Calculated properties

A surface Cu atom (bonded to H and O; 0.8 Å below the adsorbate-free surface's top heavy atom) beside reacted trisilylamine (split into H8NSi3 (on Cu and O) and H (on Cu)) on pristine Cu2O(111) (surface coverage 0.81 nm⁻²) was studied in PBEsol ΔSCF on r²SCAN+rVV10 geometries (remark: its lab check passed, but had no case like this; another termination may be more stable; the surface is metastable, as it has a lower form; other products may be lower; less sure for a transition metal in a compound), where its Cu 2p3/2 BE shift from the substrate signal equals 0.12 eV.